Computed values

r²SCAN run on Pd2In (Pnma) finished: shear modulus G = 37 GPa, Young's modulus = 103 GPa
r²SCAN run on NaMnGe2O6 (C2/c) finished: shear modulus G = 48 GPa, Young's modulus = 122 GPa